{"formula": "free-standing rutile (P42/mnm) GeO2(110) slab with 4 cation layers", "case": "2×1 in-plane cell, NH takes the place of 2 of the oxygen atoms per 36 Å² of each surface", "xc": "one-shot HSE06 on r2SCAN+rVV10 orbitals and geometries", "remark": "not checked against measurements", "surface energy per unit area (mean of both faces, relative to the crystal and free NH3 and H2O at 0 K) [J/m2]": 1.13, "energy relative to the bulk rutile (P42/mnm) phase and free NH3 and H2O at 0 K [meV per cation]": 314.9, "formation energy per NH replacing one O of the pristine slab, using NH3 and producing H2O (negative if favorable) [eV]": 0.112}
{"formula": "cubic CoSi2 (cobalt disilicide)", "sg": "Fm-3m", "case": "(221)-oriented surface, outer planes as cut: Co/Si2/Co/Si2 at depths of 0.0/0.4/0.9/1.3 Å", "xc": "optB88-vdW//rev-vdW-DF2", "remark": "not checked against measurements", "surface energy per unit area (at mid-range chemical potentials) [J/m2]": 2.02}